- orthorhombic Zr6NO2 (001) (Pnnm), 19.4 Å thick film: vdW-DF2 electronic density of states near the Fermi level (within about 0.2 eV) 0.637 states/eV per atom